Calculated properties

We ran HSE06 on a single indium vacancy near the interface of fully strained In0.5Ga0.5As on (001)-oriented InP (5.1 Å into the In0.5Ga0.5As from interface 1, at a site bonded to 4 As) (remark: one site in one model; one charge is only metastable; this method missed its lab check) and found that its defect level above the In0.5Ga0.5As VBM for a change of charge from -2 to -3 with atoms frozen in the initial-state geometry is 0.87 eV, its reorganisation energy released in charge state -3 after vertical charge transition from -2 is 0.29 eV, its defect level above the In0.5Ga0.5As VBM for a change of charge from -3 to -2 with atoms frozen in the initial-state geometry is 0.42 eV, its reorganisation energy released in charge state -2 after vertical charge transition from -3 is 0.16 eV and its configuration-coordinate difference ΔQ between the -2 and -3 charge states is 4.3 amu^½ Å.
We ran HSE06 on a Ga vacancy near the interface of Al2O3 on As-terminated In0.5Ga0.5As(001) (8.3 Å into the In0.5Ga0.5As from interface 1, the upper As-terminated (001) face of In0.5Ga0.5As against Al2O3, at a site bonded to 4 As) (remark: one site in one model; a metastable level; not converged with the cell's size; this method missed its lab check) and found that its defect level above the In0.5Ga0.5As VBM for a change of charge from -2 to -3 with atoms frozen in the initial-state geometry is 0.81 eV, its reorganisation energy released in charge state -3 after vertical charge transition from -2 is 0.29 eV, its defect level above the In0.5Ga0.5As VBM for a change of charge from -3 to -2 with atoms frozen in the initial-state geometry is 0.37 eV, its reorganisation energy released in charge state -2 after vertical charge transition from -3 is 0.14 eV and its configuration-coordinate difference ΔQ between the -2 and -3 charge states is 4.4 amu^½ Å.